Compound & System & Method & Remark & Separation between the Ti under attack and the departing O [Å] & Ti···O separation of the attacked centre and the guest molecule's O [Å] & Separation between the incoming molecule's O and the transferred H [Å] & Distance of the transferred hydrogen atom from the leaving oxygen atom [Å] \\
\hline
TiO$_2$ in the amorphous state & reaction Ti-O + H2O → Ti-OH + H-O of one molecule with one Ti-O bond, at one 1.92 Å bond picked for a low transition state, with the attacked Ti bonded to 5 O, and the leaving O to 3 Ti at angles of 105° and 114° to the bond, with the molecule beside it, before it reacts & r2SCAN+rVV10 & a learned potential made the glass; other bonds change too & 1.92 & 2.53 & 0.99 & 2.20 \\